{"compound": "monoclinic zirconium(IV) oxide", "space_group": "P2_1/c", "method": "HSE06 hybrid DFT", "enthalpy of formation [eV/atom]": -3.60, "measured": "formation enthalpy -258.2 kcal/mol (baddeleyite)"}
{"compound": "Cu3 S4 V1", "space_group": "P-43m", "method": "HSE06 hybrid DFT", "enthalpy of formation [eV/atom]": -0.72}
{"compound": "B1 Fe1 Ni2", "space_group": "Pnma", "method": "r2SCAN meta-GGA", "enthalpy of formation [eV/atom]": -0.20}
{"compound": "ordered GaTe0.25Se0.75", "space_group": "P6_3mc", "method": "r2SCAN+rVV10", "enthalpy of formation [eV/atom]": -0.59}
{"compound": "C1 N3 Ti6", "space_group": "P2_1/m", "method": "r2SCAN meta-GGA", "enthalpy of formation [eV/atom]": -1.39}
{"compound": "CdNbO3Cl", "space_group": "Pnma", "method": "r2SCAN+rVV10", "enthalpy of formation [eV/atom]": -2.26}
{"compound": "Ag1 Cu1 Si1 Te4 Zn1", "space_group": "I-4", "method": "r2SCAN+rVV10", "enthalpy of formation [eV/atom]": -0.21}
{"compound": "La2 O4 Pt1", "space_group": "I4/mmm", "method": "r2SCAN+rVV10", "enthalpy of formation [eV/atom]": -2.82}
{"compound": "S1 Zr3", "space_group": "Cmcm", "method": "r2SCAN meta-GGA", "enthalpy of formation [eV/atom]": -0.91}
{"compound": "Ba3 Lu4 O9", "space_group": "R3", "method": "HSE06 hybrid DFT", "enthalpy of formation [eV/atom]": -3.28}
{"compound": "TmAgS2", "space_group": "I41md", "method": "r2SCANh", "enthalpy of formation [eV/atom]": -1.59}
{"compound": "G-phase Zr6Co16Ge7", "method": "r2SCAN meta-GGA", "enthalpy of formation [eV/atom]": -0.40}
{"compound": "Hf2 Zn3", "space_group": "Cmcm", "method": "r2SCAN meta-GGA", "enthalpy of formation [eV/atom]": -0.25}
{"compound": "Ba2 Sn1 Tl3", "space_group": "P3m1", "method": "r2SCAN meta-GGA", "enthalpy of formation [eV/atom]": -0.53}
{"compound": "O6 Sb1 Ti1 Tl1", "space_group": "P312", "method": "r2SCAN+U+rVV10", "enthalpy of formation [eV/atom]": -1.97}
{"compound": "Pb8U3Te5O32", "space_group": "P-1", "method": "HSE06 hybrid DFT", "enthalpy of formation [eV/atom]": -1.64}
{"compound": "AgInW2O8 (silver indium tungsten oxide)", "space_group": "P2/c", "method": "HSE06 hybrid DFT", "enthalpy of formation [eV/atom]": -1.79}
{"compound": "O3 Sn2 Sr1", "space_group": "Pcca", "method": "r2SCAN+rVV10", "enthalpy of formation [eV/atom]": -2.00}
{"compound": "Ag2 Au3 Ba1", "space_group": "P6/mmm", "method": "r2SCAN meta-GGA", "enthalpy of formation [eV/atom]": -0.38}
{"compound": "Mg2As2O7 (magnesium diarsenate)", "space_group": "C2", "method": "r2SCAN meta-GGA", "enthalpy of formation [eV/atom]": -2.05}
{"compound": "Al2 Cu1 Tc1", "space_group": "P4/mmm", "method": "r2SCAN meta-GGA", "enthalpy of formation [eV/atom]": -0.42}
{"compound": "LaB6 (lanthanum hexaboride)", "space_group": "Pm-3m", "method": "r2SCAN meta-GGA", "enthalpy of formation [eV/atom]": -0.63, "measured": "formation enthalpy -400 kJ/mol (cubic hexaboride)"}
{"compound": "Au3 Bi1 Sr2", "space_group": "Fmmm", "method": "r2SCAN meta-GGA", "enthalpy of formation [eV/atom]": -0.79}
{"compound": "O3 Rb2 Zn2", "space_group": "C2/m", "method": "r2SCAN meta-GGA", "enthalpy of formation [eV/atom]": -1.48}
{"compound": "Ag2 Cd1 Si1 Te4", "space_group": "I-42m", "method": "HSE06+D3", "enthalpy of formation [eV/atom]": -0.17}
{"compound": "Zn5Se4S", "space_group": "R3m", "method": "r2SCAN+rVV10", "enthalpy of formation [eV/atom]": -0.85}
{"compound": "Mg3HgTe4", "space_group": "P-43m", "method": "r2SCAN meta-GGA", "enthalpy of formation [eV/atom]": -0.84}
{"compound": "Ga1 Li1 S1 Te1", "space_group": "Pna2_1", "method": "r2SCAN meta-GGA", "enthalpy of formation [eV/atom]": -0.95}
{"compound": "Bi2 Cd1 Mn1 O6", "space_group": "C2/c", "method": "r2SCAN+U", "enthalpy of formation [eV/atom]": -1.52}
{"compound": "Hg1 Li2 Si1 Te4", "space_group": "I-42m", "method": "r2SCAN meta-GGA", "enthalpy of formation [eV/atom]": -0.54}
{"compound": "Zr3Ni4Ge2As2", "space_group": "Immm", "system": "no spin", "method": "r2SCAN meta-GGA", "enthalpy of formation [eV/atom]": -0.80}
{"compound": "Mg4In2N", "space_group": "I41/amd", "method": "r2SCAN meta-GGA", "enthalpy of formation [eV/atom]": -0.40}